| Compound | Space group | Case | observed | Functional | Remark | Result |
|---|---|---|---|---|---|---|
| rutile IrO2 | - | (110) face, t_film = 6.4 Å | - | DFT (r2SCAN) | - | surface energy 1.74 J/m2 |
| trigonal Sc4GeTe7 | P-3m1 | Sb substitutional on Te (site 4 of 4), on 1 of 21 sublattice sites | - | r2SCAN+rVV10 | - | lattice constant a 4.150 Å; lattice constant c 23.64 Å; mean distance from the doped site to its 6 nearest neighbours 2.981 Å; change in volume per atom -0.751 % |
| rhombohedral Sb2SeTe2 | R3m | nanosheet, 2 ML | - | HSE03 | doubtful | ionization energy 5.03 eV |
| orthorhombic ordered Ta0.5Nb0.5As0.5P0.5 | Imm2 | - | - | DFT-PBE | - | density of states within about 0.4 eV of the Fermi level 0.220 states/eV per atom |
| tetragonal ordered Hf0.5Zr0.5GeO4 | I-4 | - | - | HSE06@PBE | - | calculated band gap 5.89 eV |
| HfZr | P-6m2 | Mo substituting for Hf, 1 in 18 | - | DFT-PBEsol | - | lattice constant a 3.157 Å; lattice constant c 5.047 Å; mean distance from the doped site to its 12 nearest neighbours 3.092 Å; change in volume per atom -1.037 % |
| rhombohedral Si7C3Ge4 | R3m | - | - | DFT (r2SCAN) | doubtful: it includes the strain energy of another functional's geometry | formation energy 0.39 eV/atom |
| hexagonal TaSiC2 | P6_3mc | (11-20) face, t_film = 4.8 Å | - | SevenNet-l3i5 (machine-learned potential) | - | surface energy 1.75 J/m2 |
| trigonal In2GaAs2Sb | P3m1 | (11-20) face, t_film = 4.3 Å | - | WC | - | electron affinity 3.57 eV |
| rhombohedral CrCl3 | R-3 | nanosheet, 1 monolayer | - | rev-vdW-DF2 | - | cleavage energy 0.22 J/m2 |
| 1T-HfSe2 | P-3m1 | nanosheet, 2 ML | bulk HfSe2 (P-3m1): band gap 1.1 eV | HSE06@PBE | - | calculated band gap 1.19 eV |
| orthorhombic NbWMoReS8 | Pmm2 | - | - | rev-vdW-DF2 | - | density of states within about 0.4 eV of the Fermi level 0.418 states/eV per atom; energy of mixing from W2MoReS8 and Nb2MoReS8 in the Pmm2 structure -11.26 meV/atom |